DFT results

## NaLaTi3Bi5 intermetallic [#12]
r2SCAN+rVV10 results
net magnetization: 0.00 μ_B/atom

## zirconium beryllium aluminum carbide (Zr4Be2Al2C7) [#164]
DFT (r2SCAN) results
net magnetization: 0.00 μ_B/atom

## Cr2B2P [C2/m]
DFT (r2SCAN) results
net magnetization: 0.00 μ_B/atom

## MgSnN2 [Pna21]
hybrid DFT (HSE06) results
net magnetization: 0.00 μ_B/atom

## palladium tin silicide (Pd6Sn2Si) [#189]
DFT (r2SCAN) results
net magnetization: 0.00 μ_B/atom

## Nb4Ti2N3Cl4F2 [#12]
r2SCAN+D4 results
net magnetization: 0.00 μ_B/atom

## hafnium molybdenum cobalt silicide (HfMoCo2Si2) [#31]
r2SCAN+rVV10 results
net magnetization: 0.00 μ_B/atom

## ZnGa2S4 [Fd-3m]
DFT (r2SCAN) results
net magnetization: 0.00 μ_B/atom

## zirconium tin nitride (Zr8Sn2N7) [#164]
r2SCAN+rVV10 results
net magnetization: 0.00 μ_B/atom

## Ca4PBr5 [#12]
r2SCAN+rVV10 results
net magnetization: 0.00 μ_B/atom

## scandium bismuth oxide (Sc2BiO) [#129]
DFT (r2SCAN) results
net magnetization: 0.00 μ_B/atom

## In3Hf2Sc7Sr2C3O2 [#25]
DFT (r2SCAN) results
remark: the magnetic order is undecided
net magnetization: 0.02 μ_B/atom

## Al2Si2O7 [#12]
hybrid DFT (HSE06) results
net magnetization: 0.00 μ_B/atom

## YCaSi2Te6 [#2]
r2SCAN+rVV10 results
net magnetization: 0.00 μ_B/atom

## Bi13Te12Se4Cl8 [R-3m]
rev-vdW-DF2 results
net magnetization: 0.00 μ_B/atom

## SnPdRhHf2As [#160]
DFT (r2SCAN) results
net magnetization: 0.00 μ_B/atom

## AgRb2SbTe4 [#70]
r2SCAN+rVV10 results
net magnetization: 0.00 μ_B/atom

## tungsten ruthenium carbide (W3Ru3C) [#227]
DFT (r2SCAN) results
net magnetization: 0.00 μ_B/atom

## zinc tungsten nitride (ZnWN2) [#194]
DFT (r2SCAN) results
net magnetization: 0.00 μ_B/atom

## CaLa2Co2ThO8 [P4/mmm]
hybrid DFT (HSE06) results
net magnetization: 0.00 μ_B/atom

## Sc2ZrWOs4 intermetallic [#123]
DFT (r2SCAN) results
net magnetization: 0.00 μ_B/atom

## β-arsenic tritelluride [#166]
r2SCAN+D4 results
net magnetization: 0.00 μ_B/atom

## barium tantalum sulfide (Ba4Ta2S9) [#44]
DFT (r2SCAN) results
net magnetization: 0.00 μ_B/atom

## MgMn6Si6 [P6/mmm]
DFT (r2SCAN) results
net magnetization: 0.00 μ_B/atom

## hafnium titanium nitride (Hf2Ti2N3) [#166]
DFT (r2SCAN) results
net magnetization: 0.00 μ_B/atom

## Rh7In3 intermetallic [#12]
DFT (r2SCAN) results
net magnetization: 0.00 μ_B/atom

## LiCaLuMg3N4 [P1]
DFT (r2SCAN) results
net magnetization: 0.00 μ_B/atom

## silver gallium aluminum fluoride (Ag10GaAl5F28) [#2]
r2SCAN+rVV10 results
net magnetization: 0.00 μ_B/atom

## BeO [R3m]
HSE06+D3 results
net magnetization: 0.00 μ_B/atom

## potassium barium indium phosphide (KBaInP2) [#57]
r2SCAN+rVV10 results
net magnetization: 0.00 μ_B/atom

## RaTiO3 [P63/mmc]
r2SCAN+rVV10 results
net magnetization: 0.00 μ_B/atom

## CsBe6Si9P15 [Cmcm]
r2SCAN+rVV10 results
net magnetization: 0.00 μ_B/atom